Q: What does r2SCAN meta-GGA give for ordered In0.625Al0.375N (space group #156)?
A: The density is 5.847 g/cm^3, the mean NN distance is 2.000 Å, the cell length a is 3.370 Å, the lattice parameter c is 22.15 Å and the ⟨dNN⟩ (In site, 4-fold coordination) is 2.128 Å.

Q: What does DFT (PBEsol) give for AlScGaN3 (space group #107)?
A: The density is 5.205 g/cm^3, the mean NN distance is 2.030 Å, the cell length a is 3.048 Å, the lattice parameter c is 12.62 Å and the ⟨dNN⟩ (Al site, 6-fold coordination) is 2.110 Å.

Q: What does rev-vdW-DF2 give for InBN2 (space group #187)?
A: The density is 4.955 g/cm^3, the mean NN distance is 1.866 Å, the cell length a is 3.079 Å, the lattice parameter c is 18.81 Å and the ⟨dNN⟩ (In site, 3-fold coordination) is 1.955 Å.

Q: What does DFT (PBEsol) give for NbC (space group #194)?
A: The density is 6.751 g/cm^3, the mean NN distance is 2.122 Å, the cell length a is 3.676 Å, the lattice parameter c is 4.410 Å and the ⟨dNN⟩ (Nb site, 4-fold coordination) is 2.143 Å.
As measured, NbC (face-centred cubic, Fm-3m) has a density of 7.82 g/cm³.

Task: estimate the DFT (PBEsol) result for ordered Sc0.2Ga0.4Al0.4N (space group #160).
Answer: density 4.428 g/cm^3, mean NN distance 1.933 Å, cell length a 3.189 Å, lattice parameter c 39.40 Å and ⟨dNN⟩ (Ga site, 4-fold coordination) 1.955 Å

Task: estimate the rev-vdW-DF2 result for MnSe (space group P4/nmm).
Answer: density 6.030 g/cm^3, mean NN distance 2.374 Å, cell length a 3.564 Å, lattice parameter c 5.807 Å and ⟨dNN⟩ (Mn site, 8-fold coordination) 2.447 Å
Experiment gives MnSe (cubic, Fm-3m) a density of 5.59 g/cm³ (288 K).

Q: What does DFT (PBE) give for Ti3AlN4 (space group #221)?
A: The density is 5.004 g/cm^3, the mean NN distance is 2.110 Å, the cell length a is 4.221 Å and the ⟨dNN⟩ (Al site, 6-fold coordination) is 2.110 Å.

Task: estimate the DFT (PBEsol) result for ordered AlSb0.75As0.25 (space group #215).
Answer: density 4.116 g/cm^3, mean NN distance 2.567 Å, cell length a 6.047 Å and ⟨dNN⟩ (Al site, 4-fold coordination) 2.620 Å